Calculated properties

the reaction CH3C(CH3)O* → CH3C(CH2)O* + H* on Mo(110); optB88-vdW//rev-vdW-DF2 (remark: the same calculation in rev-vdW-DF2 missed its lab check); reaction barrier measured from the adsorbed reactant 0.51 eV; transition-state energy relative to the gas-phase reactant -1.44 eV
Ru2B3 (P63/mmc), r2SCAN structure; HSE06 + Boltzmann transport with a constant mean free path (remark: not checked against measurements); orbital contribution to the transverse MR ratio (3-axis avg., B·λ = 100 T·nm) 0.29 %; orbital contribution to the transverse MR ratio (3-axis avg., B·λ = 1000 T·nm) 14 %; orbital Δρ/ρ (B ∥ I, three-axis average, Bℓ = 100 T nm) 0.020 %; orbital Δρ/ρ (B ∥ I, three-axis average, Bℓ = 1000 T nm) 0.84 %
the reaction SiI2CH3* → CH3* + SiI2* on Si-terminated C54-TiSi2(111); rev-vdW-DF2 (remark: not checked against measurements); ΔE_rxn (species adsorbed separately) 0.32 eV
[VOF₃(H₂O)]⁻ dissolved in water, distorted trigonal bipyramidal, doublet; B3LYP-D4/C-PCM with no outer waters; minimum bond length r_min(V–F) 1.872 angstrom; longest V–F bond 1.881 angstrom; length of the terminal V–oxo bond 1.604 angstrom; d(V–OH2) 2.119 angstrom
monoclinic HfO₂ (P2₁/c), interstitial Cu atom, spin state with total moment 1 μB for defect charge 0 and 0 μB for defect charge -1; HISS (remark: one charge is never the lowest (negative U); this method missed its lab check); (0/-1) level relative to the valence band maximum 5.47 eV; (0/-1) level's depth below the conduction band minimum 1.11 eV
interstitial H in amorphous In-Ga-Zn oxide (In:Ga:Zn = 3:1:2), mean over samples, Fermi level at the conduction band minimum, against ½H2; DD-PBE0 (remark: a learned potential made the glass; not checked against measurements); E_form (q = +1, most stable site) -0.96 eV; formation energy E_f at the most favorable site for charge -1, with the -1 state restricted to the hydride 0.44 eV
attack of aqueous F⁻, accompanied by NH₄⁺, on SiO₂ (modeled by the Si(OH)₂F-OSiH₃ cluster) with rupture of the Si–O bond, extra explicit H2O: 3, etchant: 1 mol/L, preassociated, mechanism: associative; PBE0-D3(BJ)/SMD//B3LYP-D4 (remark: this method missed its lab check; the change with temperature is unreliable); log10 k (Eyring, per bond, k in s⁻¹, 80 °C, 1 M preassociated etchant) 2.2
Ta (Im3̄m), free-standing 0.49 nm diameter [111] nanowire, 3 atoms/cell; DFT-r2SCAN (remark: magnetic here, unlike the bulk, perhaps spuriously; functionals differ widely on its moments; another spin state competes); largest local magnetic moment on any atom 0.24 μB; minimum local magnetic moment (negative if antiparallel to the largest) 0.04 μB; signed sum of atomic magnetic moments in the 3-atom cell 0.32 μB
α-cristobalite SiO₂(101) surface with 4.9 single silanol groups per nm², band of the Si-O stretch of OH bonded to Si (mixed with the bend of OH bonded to Si; motion of the slab's own bonds; 4 modes per cell) at the reacting site before the step O-H* + GaMe3 → O-GaMe2* + CH4, slab model with a cell area of 1.6 nm²; DFT-PBEsol (remark: such values missed their lab check in r2SCAN+rVV10); intensity-weighted ⟨ν̃_harm⟩ 905 cm-1
near-interface Ga dangling bond backed by three N, Si₃N₄ on the polar faces of Al₀.₂₅Ga₀.₇₅N, 0.6 Å into the Al0.25Ga0.75N from interface 1, the metal face, (0001), of Al0.25Ga0.75N against Si3N4, total charge 0, reaction: Ga-H + HF → Ga-F + H2; RPBE (remark: one path at one site in one model; the bonds that change differ from those named; not checked against measurements); product-state energy referenced to the isolated neutral passivated defect and gaseous HF 0.16 eV; total-energy change from separated reactants to separated products -1.07 eV
Σ3 (112)[11̄0] symmetric tilt CSL boundary in CsCl-type NiAl with Al substituted by S, 1 solute atom per 0.80 nm²; DFT-PBEsol (remark: not checked against measurements); Rice-Wang change in work of separation per solute atom, solute at its most stable site on either fracture surface (negative if embrittling) -1.93 eV
bare Si(100), with buckled dimers (p(2×2)), one impact of a neutral 50 eV Ar atom, incident at 55° from the normal, on a line that passes 0.80 Å from Si at the top and 1.31 Å from Si 1.4 Å below the top, slab at 0 K, at the moment of the greatest force on the projectile; PBEsol on r2SCAN geometries (remark: not checked against measurements; one trajectory, not a mean); E_pot − E_pot(slab at rest, projectile at ∞) 12.53 eV
the aqueous cleavage of the Si-N bond of Si(OH)3-NHSiH3 (a cluster model of silicon nitride) by OH⁻, 3 further explicit waters, etchant at 1 mol/L, associative path; LC-ωPBE-D3(BJ)/SMD//B3LYP-D4 (remark: this method missed its lab check; the change with temperature is unreliable; ωB97M-V's Si-N barriers are far below those from measured etch rates); log10 of the per-bond transition state theory rate in s⁻¹ at 80 °C in 1 M etchant 3.7
bare (100) face of TiN, reaction RuO4 → RuO2* + O* + O* (in which further bonds part too), 1.16 nm² periodic slab model; rev-vdW-DF2//r2SCAN+rVV10 (remark: r2SCAN+rVV10 missed its lab check on barriers; a higher saddle may lie on the way; other bonds change too); apparent barrier (transition state vs. separated reactants) -5.62 eV
SiO₂/Si(001) (model 2), Si dangling bond (backed by three Si, a model of the Pb1 centre) near the interface, z = 1.1 Å into Si, with z = 0 at interface 2; HISS (remark: one site in one model; the same calculation in HSE06 failed its lab check); effective correlation energy U for defect charge q = 0 1.31 eV
Ru in place of one Si atom in the top plane of the Si-terminated NiSi2(111) surface, Ru relaxes off the site; rev-vdW-DF2 (remark: this method missed its lab check on pure metals); energy to replace one silicon atom with ruthenium using the elemental solids as reservoirs 0.21 eV; ΔE_seg (this site minus the equivalent site at 4.6 Å depth) -0.02 eV
pristine Cu(111), reaction Hf(NMe2)4 → C8H23HfN4* + H* (by C-H scission; Hf(NMe2)4 = tetrakis(dimethylamido)hafnium) at a full inhibitor layer of 1-octanethiol (bound by OctSH → C8H17S* + ½ H2; 6.1 per nm²), 1.48 nm² periodic slab model; optB88-vdW//r2SCAN+rVV10 (remark: not checked against measurements; a structure isn't fully relaxed; a surface atom is drawn up, over an unknown barrier; from a constrained structure, not a true saddle; its electronic state is in doubt); apparent barrier (transition state vs. separated reactants) 3.58 eV; ETS − EIS, with the adsorbed state as initial state (IS) 4.30 eV
iPrCpH adsorbed on hydroxylated α-Al2O3(0001), with 15.3 bridging OH per nm², not dissociated, surface concentration 0.73E14 cm-2; ωB97M-V//r2SCAN+rVV10 (remark: not checked against measurements); ΔE_ads (negative means binding) -0.83 eV
dimerized Si₀.₅Ge₀.₅(100)-(2×1) with all dimer atoms singly capped by hydrogen, etch step (*GeH)(*Si)2SiH + H2O(g) → (*Si)2SiH(OH) + *GeH2 (H2O breaking the Si-Ge dimer bond), scission of the 2.46 Å bond at the Si center initially coordinated by one H (1.49 Å), two Si (2.35, 2.36 Å) and one Ge (2.46 Å), 1.22 nm² cell; HSE06-D3(BJ)//r2SCAN+rVV10 (remark: not checked against measurements; one random arrangement of the alloy); reactant adsorption energy (negative if bound) -0.18 eV; E_rxn (product minus isolated reactants) -0.62 eV
gaseous InH2(SMe), name: dihydrido(methanethiolato)indium; CCSD(T)//ωB97X-D3(BJ) (remark: not checked against measurements); vertical ionization energy 9.02 eV; ionization energy (adiabatic) 8.55 eV; EA (vertical) 0.17 eV; AEA 0.75 eV; anion vertical detachment energy 1.51 eV
beta-Si3N4 (P63/m), N on Si's site, charge +2, spin 1/2, about Cs symmetry, nucleus: Si with 4 N at 1.72 to 1.73 Å, 1.72 Å from the atom with the most spin, the lower in isotropic coupling's size of 2 such; PBEsol on HSE06 geometries (remark: the isotropic part lacks core polarization); ²⁹Si isotropic hyperfine coupling constant 23.8 MHz; anisotropic part b of the silicon-29 hyperfine interaction (where A∥ = a + 2b) 0.77 MHz
Si₂N₂O (amorphous), reaction Si-O + H2 → Si-H + H-O of one molecule with one Si-O bond, before reaction, with the molecule sitting by one 1.65 Å bond taken as typical, where the attacked silicon bonds to 1 O and 3 N and the departing oxygen bridges 2 Si at 115°; r2SCAN+rVV10 (remark: a learned potential made the glass); Si(attacked)–O(leaving) distance 1.65 angstrom; r(Si_attacked–H_mol) for the molecule's attacking atom 2.90 angstrom; H(attacking)–H(transferred) distance 0.74 angstrom; d(O_leaving–H_transferred) 2.41 angstrom
Mo(NMe2)4 adsorbed on bare Co(0001), not dissociated, surface concentration 0.68E14 cm-2; r2SCAN+rVV10; minimum Mo-Co distance between adsorbate Mo and surface Co 2.64 angstrom; minimum N-Co distance between adsorbate N and surface Co 1.99 angstrom; largest adsorption-induced change in Mo-N bond length 0.292 angstrom; largest adsorption-induced change in C-N bond length 0.016 angstrom
AlH(CH₃)F_ads → AlH(CH₃)_ads + F_ads on aluminum-terminated RuAl(100); r2SCAN+rVV10//rev-vdW-DF2 (remark: this method puts whole depositions too far uphill); ΔE_rxn (species adsorbed separately) 0.98 eV